DFT results

Compound; Space group; Functional; Atomic volume [Å3/atom]
KAg3Cl5F; Amm2; PET-MAD-S 1.6 (machine-learned potential); 24.5
RhAg8; I4/mmm; PET-OMat-S (machine-learned potential); 17.3
La4PdAg3; P4/mmm; PET-OMat-S (machine-learned potential); 27.3
CsAg2Br2Cl; Ama2; r2SCAN; 33.4